Computed values

* gaseous SnMe3(NHMe): PBE0-D3(BJ) dipole moment 0.96 D, HOMO level -6.08 eV, calculated E_gap (HOMO-LUMO) 5.69 eV, ZPE correction to the electronic energy 423.3 kJ/mol, standard entropy S° at 298 K 455 J/(mol K), strongest infrared absorption peak, harmonic wavenumber 777 cm⁻¹
* gaseous SnMe3I, name: iodotrimethyltin: ωB97M-V without VV10//ωB97X-D3(BJ) dipole moment 3.07 D
* single gas-phase pair of neutral S and Ta atoms, lowest state found, positive when the dipole vector (− to +) points toward Ta: scalar-relativistic r2SCAN dipole moment at R = 0.6 Å -0.46 D, dipole moment at R = 0.7 Å -0.50 D, dipole moment at R = 0.8 Å -0.14 D, dipole moment at R = 0.9 Å 0.57 D, dipole moment at R = 1 Å 0.62 D, dipole moment at R = 1.1 Å 0.83 D
* gaseous VBr2, name: vanadium dibromide: ωB97M-V without VV10//ωB97X-D3(BJ) dipole moment 0.00 D
* gaseous Ni(S2CNEt2)2, from the crystal with space group P21/c, 2 formula units per primitive cell: rev-vdW-DF2 dipole moment 0.00 D, lowest harmonic wavenumber 15 cm⁻¹, mean distance between bonded nickel and sulfur atoms 2.198 angstrom
* gaseous triplet Cu(SiH2Cl)ClI: ωB97X-D3(BJ) (remark: a species has a lower, rearranged form; a species is a high-lying triplet, not what would really form) dipole moment 4.14 D
* gaseous SnMeCl2, name: dichloro(methyl)tin: ωB97M-V without VV10//ωB97X-D3(BJ) dipole moment 3.45 D
* gaseous Ni(thd)2, thd: 2,2,6,6-tetramethyl-3,5-heptanedionato: PBE0-D3(BJ) (remark: a ground state's spin is unsure) dipole moment 0.00 D, HOMO level -6.17 eV, calculated E_gap (HOMO-LUMO) 5.12 eV, ZPE correction to the electronic energy 1488.5 kJ/mol, standard entropy S° at 298 K 798 J/(mol K), strongest infrared absorption peak, harmonic wavenumber 1626 cm⁻¹
* gaseous AlMe(acac), name: (acetylacetonato)(methyl)aluminium: ωB97M-V without VV10//ωB97X-D3(BJ) dipole moment 4.83 D
* single gas-phase pair of neutral F and Sc atoms, lowest state found, positive when the dipole vector (− to +) points toward Sc: scalar-relativistic r2SCAN dipole moment at R = 0.4 Å 1.08 D, dipole moment at R = 0.45 Å 1.06 D, dipole moment at R = 0.5 Å 2.02 D, dipole moment at R = 0.6 Å 1.00 D, dipole moment at R = 0.7 Å 0.21 D, dipole moment at R = 0.8 Å -1.29 D
* single gas-phase pair of neutral Mg and Tl atoms, lowest state found, positive when the dipole vector (− to +) points toward Tl: scalar-relativistic r2SCAN dipole moment at R = 2 Å -0.28 D, dipole moment at R = 2.2 Å -0.52 D, dipole moment at R = 2.4 Å -0.67 D, dipole moment at R = 2.6 Å -0.74 D, dipole moment at R = 2.8 Å -0.75 D
* gaseous SnCl2(NH3), name: amminedichlorotin: ωB97M-V without VV10//ωB97X-D3(BJ) dipole moment 5.47 D
* single gas-phase pair of neutral Si and Pb atoms, lowest state found, positive when the dipole vector (− to +) points toward Pb: scalar-relativistic r2SCAN dipole moment at R = 0.25 Å 0.13 D, dipole moment at R = 0.3 Å 4.80 D, dipole moment at R = 0.35 Å 2.25 D, dipole moment at R = 0.4 Å 2.82 D, dipole moment at R = 0.45 Å 0.83 D, dipole moment at R = 0.5 Å 0.14 D
* gaseous InCl2(Me-amd), Me-amd: N,N'-dimethylacetamidinato: PBE0-D3(BJ) dipole moment 6.56 D, HOMO level -6.76 eV, calculated E_gap (HOMO-LUMO) 5.57 eV, ZPE correction to the electronic energy 350.5 kJ/mol, standard entropy S° at 298 K 494 J/(mol K), strongest infrared absorption peak, harmonic wavenumber 1595 cm⁻¹
* gaseous IrH(CO)3: ωB97X-D3(BJ) dipole moment 0.53 D
* gaseous Ag(hfac)(PEt3), hfac: hexafluoroacetylacetonato: PBE0-D3(BJ) dipole moment 9.44 D, HOMO level -6.82 eV, calculated E_gap (HOMO-LUMO) 5.16 eV, ZPE correction to the electronic energy 701.3 kJ/mol, standard entropy S° at 298 K 733 J/(mol K), strongest infrared absorption peak, harmonic wavenumber 1183 cm⁻¹
* gaseous Ru(iPr-fmd)2, iPr-fmd: N,N'-diisopropylformamidinato: PBE0-D3(BJ) dipole moment 0.00 D, HOMO level -5.05 eV, calculated E_gap (HOMO-LUMO) 3.63 eV, ZPE correction to the electronic energy 1137.2 kJ/mol, standard entropy S° at 298 K 682 J/(mol K), strongest infrared absorption peak, harmonic wavenumber 1622 cm⁻¹
* gaseous In(C6H14NS)2Cl (C6H14NS has SMILES CN(C)CC(C)(C)[S-]), from the crystal with space group P212121, 4 formula units per primitive cell: rev-vdW-DF2 dipole moment 1.58 D, mean distance between bonded indium and chlorine atoms 2.438 angstrom, mean distance between bonded indium and sulfur atoms 2.452 angstrom, mean distance between bonded indium and nitrogen atoms 2.498 angstrom
* single gas-phase pair of neutral Ca and Cs atoms, lowest state found, positive when the dipole vector (− to +) points toward Cs: scalar-relativistic r2SCAN dipole moment at R = 0.6 Å -1.59 D, dipole moment at R = 0.7 Å -2.31 D, dipole moment at R = 0.8 Å -1.01 D, dipole moment at R = 0.9 Å -0.09 D, dipole moment at R = 1 Å 1.60 D, dipole moment at R = 1.1 Å 2.40 D
* gaseous YCl2(OSiMe3): PBE0-D3(BJ) dipole moment 2.76 D, HOMO level -8.22 eV, calculated E_gap (HOMO-LUMO) 5.87 eV, ZPE correction to the electronic energy 306.4 kJ/mol, standard entropy S° at 298 K 516 J/(mol K), strongest infrared absorption peak, harmonic wavenumber 972 cm⁻¹
* gaseous WCl5(OMe2), name: pentachloro(dimethyl ether)tungsten: ωB97M-V without VV10//ωB97X-D3(BJ) dipole moment 5.44 D
* single gas-phase pair of neutral Y and Ag atoms, lowest state found, positive when the dipole vector (− to +) points toward Ag: scalar-relativistic r2SCAN dipole moment at R = 2.2 Å -1.42 D, dipole moment at R = 2.4 Å -1.63 D
* gaseous Mo(N(SiH3)2)Cl4: ωB97X-D3(BJ) dipole moment 4.82 D
* gaseous C6H5F, name: fluorobenzene: ωB97M-V without VV10//ωB97X-D3(BJ) dipole moment 1.54 D, isotropic static electronic polarizability 10.2 Å^3
* gaseous ZrEtCl, name: chloro(ethyl)zirconium: ωB97M-V without VV10//ωB97X-D3(BJ) (remark: a ground state's spin is unsure) dipole moment 3.65 D
* gaseous BMe, name: methylboron: ωB97M-V without VV10//ωB97X-D3(BJ) dipole moment 2.78 D
* gaseous HfI: PBE0-D3(BJ) (remark: spin-orbit coupling is treated only roughly) dipole moment 1.34 D, HOMO level -5.18 eV, calculated E_gap (HOMO-LUMO) 2.86 eV, ZPE correction to the electronic energy 1.1 kJ/mol, standard entropy S° at 298 K 277 J/(mol K), strongest infrared absorption peak, harmonic wavenumber 188 cm⁻¹
* single gas-phase pair of neutral F and Cs atoms, lowest state found, positive when the dipole vector (− to +) points toward Cs: scalar-relativistic r2SCAN dipole moment at R = 1.8 Å 2.79 D, dipole moment at R = 2 Å 4.69 D
* gaseous IrHCl2: ωB97X-D3(BJ) dipole moment 0.20 D
* an isolated pair of neutral Be and Ne atoms, lowest electronic state found, positive if the Ne end is positive: scalar-relativistic r2SCAN dipole moment at R = 1.2 Å 3.95 D, dipole moment at R = 1.3 Å 3.84 D, dipole moment at R = 1.4 Å 3.67 D, dipole moment at R = 1.5 Å 3.44 D, dipole moment at R = 1.6 Å 3.16 D, dipole moment at R = 1.8 Å 2.51 D
* gaseous GeEt4, name: tetraethylgermane: ωB97M-V without VV10//ωB97X-D3(BJ) dipole moment 0.00 D
* an isolated pair of neutral Ge and Hf atoms, lowest electronic state found, positive if the Hf end is positive: scalar-relativistic r2SCAN dipole moment at R = 0.8 Å 4.85 D, dipole moment at R = 0.9 Å 4.71 D, dipole moment at R = 1 Å 4.63 D, dipole moment at R = 1.1 Å 2.13 D, dipole moment at R = 1.2 Å 2.25 D, dipole moment at R = 1.3 Å 2.28 D